We ran r²SCAN molecular dynamics on a recoiling Si atom in cubic Si (No. 227) (primary knock-on atom with 4 bonds to Si, directed along [-0.6 1 -0.49], 18° from head-on with a bonded neighbor, aimed 0.7 Å wide of the Si atom 2.2 Å ahead, 144-atom system at 0 K) (remark: not checked against measurements; may be too low, as the damage wasn't relaxed; from the kinematics of one head-on collision with a free atom) and found that its minimum incident Xe ion energy to transfer the threshold displacement energy (any surviving defect) is 23.6 eV and its minimum incident electron energy to transfer the threshold displacement energy (any surviving defect) is 153 keV.
When a recoiling Si atom in Si3N4 (beta-Si3N4 lattice, 182-atom simulation box at 0 K, recoil from a site 4-fold coordinated by N, roughly 3° off [11-20], 25° off head-on with a bonded neighbor, N atom 1.6 Å along and 0.7 Å off the launch line) is calculated with r²SCAN molecular dynamics (remark: not checked against measurements; from the kinematics of one head-on collision with a free atom), the minimum incident Xe ion energy to transfer the threshold displacement energy (any surviving defect) is 64.4 eV and the minimum incident electron energy to transfer the threshold displacement energy (any surviving defect) is 355 keV.
When a recoiling Si atom in SiGe (F-43m) (bonded to 4 Ge, 144-atom cell at 0 K, kicked along [0.27 -0.77 1], 48° from pointing at a bonded neighbour, on a line that passes 1.0 Å from the Si atom 3.8 Å ahead) is calculated with r²SCAN molecular dynamics (remark: not checked against measurements; from the kinematics of one head-on collision with a free atom), the minimum incident Xe ion energy to transfer the threshold displacement energy (any surviving defect) is 19.6 eV and the minimum incident electron energy to transfer the threshold displacement energy (any surviving defect) is 129 keV.